Task: estimate the Hartree-Fock result for K2NaLiTeSe in #24.
Answer: cell volume per atom 33 Å3/atom